| formula | space group | system | functional | shear modulus (Hill average) [GPa] | Young's modulus (Hill average) [GPa] | Poisson's ratio (Hill average) | longitudinal speed of sound in a polycrystal [km/s] | transverse speed of sound in a polycrystal [km/s] | elastic Debye temperature [K] |
|---|---|---|---|---|---|---|---|---|---|
| SrCaGe2N2 | P21/m, monoclinic | superlattice, 2/2 stacking | MACE-MPA-0 (machine-learned potential) | 32.24 | 82.70 | 0.282 | 4.732 | 2.605 | 332.8 |